{"formula": "LaCoAs", "sg": "I41md", "xc": "PBEsol", "remark": "without LO-TO splitting", "top zone-centre optical mode [cm^-1]": 263}
{"formula": "Pt2AgZn", "sg": "Pmmm", "xc": "PBEsol", "remark": "without LO-TO splitting", "top zone-centre optical mode [cm^-1]": 202}
{"formula": "nickel monogermanide (NiGe)", "sg": "P63/mmc", "case": "fixed NiSn cell", "xc": "BEEF-vdW", "remark": "without LO-TO splitting", "top zone-centre optical mode [cm^-1]": 207}
{"formula": "TiVS4", "sg": "P2/m", "case": "fixed HfVS4 cell", "xc": "rVV10", "remark": "without LO-TO splitting", "top zone-centre optical mode [cm^-1]": 326}
{"formula": "Hf2Pd3Ag", "sg": "P4mm", "case": "+1% axial strain in the [001] direction", "xc": "HSE06", "remark": "without LO-TO splitting", "top zone-centre optical mode [cm^-1]": 183}
{"formula": "K2Tl3InBr6", "sg": "C2", "case": "+1% isotropic strain within the (001) plane", "xc": "PBEsol", "remark": "without LO-TO splitting", "top zone-centre optical mode [cm^-1]": 121}
{"formula": "CaZnGe2", "sg": "R-3m", "xc": "PBEsol", "remark": "without LO-TO splitting", "top zone-centre optical mode [cm^-1]": 194}
{"formula": "CaCdAg4S4", "sg": "C2/m", "xc": "LDA", "remark": "without LO-TO splitting", "top zone-centre optical mode [cm^-1]": 281}
{"formula": "1T-titanium(IV) telluride", "sg": "P-3m1", "case": "under uniaxial strain of +1.5% in the [1-100] direction, other dimensions fixed", "xc": "LDA", "remark": "without LO-TO splitting", "top zone-centre optical mode [cm^-1]": 273}
{"formula": "Lu2ZrIn", "sg": "P4/mmm", "xc": "HISS", "remark": "without LO-TO splitting", "top zone-centre optical mode [cm^-1]": 152}
{"formula": "Ba2Cu2ZnO2Se2", "sg": "I4/mmm", "xc": "r2SCAN", "remark": "without LO-TO splitting", "top zone-centre optical mode [cm^-1]": 417}
{"formula": "LaCoP", "sg": "I41md", "case": "+1.6% biaxial strain in the (001) plane", "xc": "HSE06", "remark": "without LO-TO splitting", "top zone-centre optical mode [cm^-1]": 307}
{"formula": "lutetium orthoniobate (LuNbO4)", "sg": "P2/c", "xc": "PBEsol", "remark": "without LO-TO splitting", "top zone-centre optical mode [cm^-1]": 794}
{"formula": "Pb3SrNb2O9", "sg": "P-3m1", "case": "fixed Ba3SrNb2O9 cell", "xc": "PBEsol", "remark": "without LO-TO splitting", "top zone-centre optical mode [cm^-1]": 852}
{"formula": "Fr2TlInCl6", "sg": "Fm-3m", "xc": "PBEsol+SOC", "remark": "without LO-TO splitting", "top zone-centre optical mode [cm^-1]": 272}
{"formula": "KLaTi2O6", "sg": "Imm2", "xc": "MACE-MPA-0+D3(BJ) (machine-learned potential)", "remark": "without LO-TO splitting", "top zone-centre optical mode [cm^-1]": 812}
{"formula": "CuHg2InSe4", "sg": "I-4", "case": "+1% isotropic strain within the (001) plane", "xc": "PBEsol", "remark": "without LO-TO splitting", "top zone-centre optical mode [cm^-1]": 206}
{"formula": "Ge5Si3", "sg": "Cm", "case": "+2% biaxial strain in the (010) plane", "xc": "PET-OMat-S (machine-learned potential)", "remark": "without LO-TO splitting", "top zone-centre optical mode [cm^-1]": 382}
{"formula": "Mg2Pd2Al", "sg": "Immm", "xc": "PET-OMat-S (machine-learned potential)", "remark": "without LO-TO splitting", "top zone-centre optical mode [cm^-1]": 356}
{"formula": "L12 CoPd3", "xc": "r2SCAN", "remark": "without LO-TO splitting", "top zone-centre optical mode [cm^-1]": 224}
{"formula": "MgCd4Se5", "sg": "I-4m2", "xc": "r2SCAN", "remark": "without LO-TO splitting", "top zone-centre optical mode [cm^-1]": 299}
{"formula": "RbCuS", "sg": "Cmcm", "xc": "r2SCAN+D4", "remark": "without LO-TO splitting", "top zone-centre optical mode [cm^-1]": 421}
{"formula": "AuCuGa4", "sg": "P4/mmm", "xc": "PBEsol", "remark": "without LO-TO splitting", "top zone-centre optical mode [cm^-1]": 219}
{"formula": "KIO3", "sg": "Pmn21", "xc": "PBE0-1/3+SOC", "remark": "without LO-TO splitting", "top zone-centre optical mode [cm^-1]": 855}
{"formula": "Mg2Zn2S3Te", "sg": "P3m1", "case": "at 2 GPa", "xc": "r2SCAN", "remark": "without LO-TO splitting", "top zone-centre optical mode [cm^-1]": 418}
{"formula": "Mg3HgTe4", "sg": "P-43m", "case": "+3% uniaxial strain along [001]", "xc": "PET-OMat-S (machine-learned potential)", "remark": "without LO-TO splitting", "top zone-centre optical mode [cm^-1]": 259}
{"formula": "LiGe2H3O5", "sg": "P1", "xc": "PBEsol", "remark": "without LO-TO splitting", "top zone-centre optical mode [cm^-1]": 3524}
{"formula": "Ag2InScSe3S", "sg": "P1", "xc": "PET-MAD-S 1.6 (machine-learned potential)", "remark": "without LO-TO splitting", "top zone-centre optical mode [cm^-1]": 342}
{"formula": "Fe2InB2", "sg": "Cmmm", "xc": "MACE-MPA-0 (machine-learned potential)", "remark": "not the ground state; without LO-TO splitting", "top zone-centre optical mode [cm^-1]": 904}
{"formula": "BaSrS2O6", "sg": "R-3", "xc": "HSE06", "remark": "without LO-TO splitting", "top zone-centre optical mode [cm^-1]": 995}
{"formula": "TaSeS", "sg": "P2/m", "case": "fixed PtSeS cell", "xc": "r2SCAN+rVV10", "remark": "without LO-TO splitting", "top zone-centre optical mode [cm^-1]": 337}
{"formula": "rock-salt lead monoselenide", "sg": "Fm-3m", "case": "[001], [110] shear strain component = +1.8%", "measured": "unstrained PbSe (Fm-3m): zone-centre TO phonon = 44 cm⁻¹ (300 K)", "xc": "r2SCAN", "remark": "without LO-TO splitting", "top zone-centre optical mode [cm^-1]": 36}